First-principles data

initially bare Al(111), then modified (added F: 10.9 per nm²), recoil ejection of AlF from the surface, kick along the outward normal to the group AlF as a whole with ligands that it shared with its neighbours, which has 6 Al-Al and 1 F-Al bonds to the surface and whose Al lies 4.28 Å below the highest atom, 0.83 nm² cell at 0 K, one trajectory after a recoil of 4.375 eV by r2SCAN molecular dynamics -> vertical displacement of AlF at 220.71 fs 3.51 Å, vertical displacement of AlF at 282.82 fs 4.02 Å, vertical displacement of AlF at 351.47 fs 4.51 Å, vertical displacement of AlF at 429.93 fs 5.01 Å